First-principles data

r²SCAN predicts that Co_{i} in α-aluminium oxide (R-3c) (net charge -1 e) (remark: such values missed their lab check, which had only other elements) has an initial-state chemical shift of the aluminum 2p binding energy for one atom 2.1 Å from the centre of the defect, referenced to the perfect lattice of -1.42 eV, an initial-state chemical shift of the aluminum 2p binding energy for one atom 2.2 Å from the centre of the defect, referenced to the perfect lattice of -0.75 eV, an initial-state Al 2p core-level binding-energy shift relative to the perfect crystal (single atom 2.3 Å from the defect center, lower value of the 2 inequivalent sites at that distance) of -0.73 eV, an initial-state chemical shift of the aluminum 2p binding energy, referenced to the perfect lattice, for the atom with the higher value of 2 distinct kinds lying 2.3 Å from the centre of the defect of -0.62 eV, an initial-state chemical shift of the aluminum 2p binding energy for one atom 2.5 Å from the centre of the defect, referenced to the perfect lattice of -0.29 eV and an initial-state chemical shift of the aluminum 2p binding energy for one atom 2.9 Å from the centre of the defect, referenced to the perfect lattice of -0.48 eV.
r²SCAN predicts that the Hf_{Al}–Ca_{Al} complex in wurtzite aluminium nitride (net charge 0 e) (remark: such values missed their lab check, which had only other elements) has an initial-state chemical shift of the aluminum 2p binding energy for one atom 3.8 Å from the centre of the defect, referenced to the perfect lattice of 0.36 eV, an initial-state chemical shift of the aluminum 2p binding energy for one atom 4.2 Å from the centre of the defect, referenced to the perfect lattice of -0.31 eV, an initial-state Al 2p BE shift vs. the perfect crystal (avg. of 2 atoms, 4.5 Å from defect center) of 0.23 eV, an initial-state Al 2p BE shift vs. the perfect crystal (avg. of 2 atoms, 4.6 Å from defect center) of -0.22 eV and an initial-state chemical shift of the aluminum 2p binding energy for one atom 6.2 Å from the centre of the defect, referenced to the perfect lattice of 0.38 eV.